| Formula | System | Method | Remark | Initial-state Mo 3d binding-energy shift (relative to the mean line inside the electrode) [eV] |
|---|---|---|---|---|
| monoclinic HfO2(010) between Mo(110) electrodes with 5.6 more O per nm² | model's only Mo atom bonded to nine Mo and one O in the electrode in a stack | PBEsol on r²SCAN geometries | atoms' shifts narrowly missed their lab check; one small model of the interface | 0.06 |
| amorphous Al2O3 between Mo(110) electrodes with 6.2 more O per nm² | model's only Mo atom bonded to 13 Mo in the electrode in a stack | PBEsol on r²SCAN geometries | atoms' shifts narrowly missed their lab check; one small model of the interface; the stack has a lower, rebuilt form | 0.01 |